| Compound | Space group | Functional | Mean atomic volume [Å^3/atom] |
|---|---|---|---|
| YAuSi2 | Cmcm | DFT-r2SCAN | 18.8 |
| tetragonal MnSn2O6 | P42/mnm, tetragonal | r²SCAN+U | 11.1 |
| orthorhombic Y2AlSi3 | Fmmm, orthorhombic | DFT-r2SCAN | 19.6 |
| monoclinic La3Ru2Al3 | C2/m, monoclinic | DFT-r2SCAN | 23.9 |
| Ba3AsOCl | P21/m | r²SCAN+rVV10 | 31.6 |
| trigonal LaY3Pt8 | P3m1, trigonal | DFT-r2SCAN | 19.1 |
| TaNbW6 | P4/mmm | DFT-r2SCAN | 16.3 |
| tetragonal Ta2Fe5SiB2 | P4/mbm, tetragonal | DFT-r2SCAN | 10.5 |